We ran r2SCAN on r2SCAN+rVV10 geometries on a free-standing (111) film of 5 cation layers cut from cubic (Fm-3m) ZrO2 (with 2 H2O taken up on each face per 45 Å² cell) (remark: not checked against measurements) and found that its parent bulk phase energy with the monoclinic (P21/c) bulk set to zero is 167.6 meV per cation. We ran HSE06 on r2SCAN+rVV10 geometries on an unsupported (001) nanosheet comprising 4 cationic layers of m-Hf$_{0.5}$Zr$_{0.5}$O$_{2}$ (P21/c) (alternating Hf and Zr planes, in-plane lattice parameters relaxed, as-cut areas used, clean surfaces) (remark: not checked against measurements) and found that its parent bulk phase energy with the monoclinic (P21/c) bulk set to zero is 0.1 meV per cation. We ran LDA on r2SCAN+rVV10 geometries on a T-phase (P42/nmc) HfO$_{2}$ (001) film with 6 layers of metal ions and vacuum on both sides (atomic oxygen chemisorbed as peroxide, 1 per side in each 25 Å² surface cell, axes of the 3.6 × 3.6 × 5.2 Å cell) (remark: not checked against measurements) and found that its parent bulk phase energy with the monoclinic (P21/c) bulk set to zero is 114.6 meV per cation.